Calculated properties

Calculations on NaGeOsO5 (C2/c, #15) with r2SCAN meta-GGA yield a net moment of 0.0 μB/atom.
With r2SCAN meta-GGA, we obtain for Zr4As3 (I-43d, #220) a net moment of 0.0 μB/atom.
With r2SCAN+U, we obtain for TcMoF7 (Cmmm, #65) a net moment of 0.0 μB/atom.
Calculations on CsAlI4 (P21/m) with r2SCAN+rVV10 yield a net moment of 0.0 μB/atom.
With DFT (PBE), we obtain for RuBa2Cl6 (Fm-3m, #225) a net moment of 0.0 μB/atom.
Calculations on TaCs3S4 (P2_13, #198) with HSE06 hybrid DFT yield a net moment of 0.0 μB/atom.
With r2SCAN meta-GGA, we obtain for Cu2YBaO5 (P4/mmm, #123) a net moment of 0.0 μB/atom.
Calculations on Mo2Cs3I9 (R3m, #160) with r2SCAN+rVV10 yield a net moment of 0.0 μB/atom.